tetragonal Ni₃InAl₂ [No. 123] was studied in r2SCAN, where its formation energy equals -0.48 eV per atom.